formula  space group  method  result
Zr3WMn8  P1  r²SCAN  states at Fermi level with spin-orbit coupling 0.86 per eV per atom; cohesive energy with spin-orbit coupling 4.22 eV/atom
LaNiIr  C2/m  r²SCAN  states at Fermi level with spin-orbit coupling 0.48 per eV per atom; cohesive energy with spin-orbit coupling 5.43 eV/atom
Zr₃Ru₄Sb  R3̄m, no. 166  r²SCAN  states at Fermi level with spin-orbit coupling 0.58 per eV per atom
La6BiS4  Cmcm  r2SCAN+rVV10  states at Fermi level with spin-orbit coupling 0.67 per eV per atom
Au₅Bi  Cmmm, no. 65  r²SCAN  states at Fermi level with spin-orbit coupling 0.35 per eV per atom
CrFe₂Ir₃  Cmmm, no. 65  r²SCAN  states at Fermi level with spin-orbit coupling 0.57 per eV per atom; cohesive energy with spin-orbit coupling 5.51 eV/atom
Ca₅Au₂Sb  I4/mcm, no. 140  r²SCAN  states at Fermi level with spin-orbit coupling 0.54 per eV per atom
Zr₆WTe₂  P6̄2m, no. 189  r²SCAN  states at Fermi level with spin-orbit coupling 0.76 per eV per atom
CaLa₂Au₈  C2/m, no. 12  r²SCAN  states at Fermi level with spin-orbit coupling 0.28 per eV per atom
Y₄NpP₅  Immm, no. 71  r²SCAN  states at Fermi level with spin-orbit coupling 0.13 per eV per atom
Y₈P₃Te₄Se  R3̄m, no. 166  r2SCAN+rVV10  states at Fermi level with spin-orbit coupling 0.32 per eV per atom
Au4Zn  I4/m  r²SCAN  states at Fermi level with spin-orbit coupling 0.29 per eV per atom
VPt6Sn  P4/mmm  r²SCAN  states at Fermi level with spin-orbit coupling 0.51 per eV per atom
BaCuSb₂  Cmcm, no. 63  r2SCAN+rVV10  states at Fermi level with spin-orbit coupling 0.28 per eV per atom
HfTeSe  P3m1, no. 156  r2SCAN+rVV10  states at Fermi level with spin-orbit coupling 0.10 per eV per atom
Tl₂HgSbS₄  C2, no. 5  r2SCAN+rVV10  states at Fermi level with spin-orbit coupling 0.31 per eV per atom
BaSrIrO₄  I4mm, no. 107  r²SCAN  states at Fermi level with spin-orbit coupling 0.37 per eV per atom
TlOs2O2Cl6  C2/m  r2SCAN+rVV10  states at Fermi level with spin-orbit coupling 0.36 per eV per atom
Hf₂TiAgC  P4/mmm, no. 123  r²SCAN  states at Fermi level with spin-orbit coupling 0.41 per eV per atom
Sc3PTe  P21/m  r²SCAN  states at Fermi level with spin-orbit coupling 0.53 per eV per atom
NpPd2Ge2  I4/mmm  r²SCAN  states at Fermi level with spin-orbit coupling 0.53 per eV per atom
Sc₂RhPt  Fm3̄m, no. 225  r²SCAN  states at Fermi level with spin-orbit coupling 0.57 per eV per atom; cohesive energy with spin-orbit coupling 5.77 eV/atom
La₂PtCu₅  Cmcm, no. 63  r²SCAN  states at Fermi level with spin-orbit coupling 0.49 per eV per atom; cohesive energy with spin-orbit coupling 4.40 eV/atom
LaPdAu₄  P6̄m2, no. 187  r²SCAN  states at Fermi level with spin-orbit coupling 0.43 per eV per atom
SrPd2Bi  Pna21  r²SCAN  states at Fermi level with spin-orbit coupling 0.26 per eV per atom
La₂Mg₄PtAg  Amm2, no. 38  r²SCAN  states at Fermi level with spin-orbit coupling 0.51 per eV per atom
Ca₂SnSbO₆  P2₁/m, no. 11  r²SCAN  states at Fermi level with spin-orbit coupling 0.09 per eV per atom
YbNb(PO₄)₂  C2/m, no. 12  r²SCAN  states at Fermi level with spin-orbit coupling 0.72 per eV per atom
LiSmSn₂  Cmcm, no. 63  r²SCAN  states at Fermi level with spin-orbit coupling 0.26 per eV per atom
BaZnSbI  R-3m  r2SCAN+rVV10  states at Fermi level with spin-orbit coupling 0.01 per eV per atom
La₂Pt₃AuAs₄  P4̄m2, no. 115  r²SCAN  states at Fermi level with spin-orbit coupling 0.30 per eV per atom
UZrN₂  R3̄m, no. 166  r²SCAN  states at Fermi level with spin-orbit coupling 0.42 per eV per atom